reaction NH₂* → NH* + H* on Ru(101̄5) precovered with 8.9 NH per nm², simulation cell of 1.35 nm² in the surface plane by rev-vdW-DF2 (remark: this method missed its lab check on clean surfaces' barriers; the layer rearranges into a higher form than its reference, and a lower one may exist) → reverse activation barrier from the separately adsorbed products 1.17 eV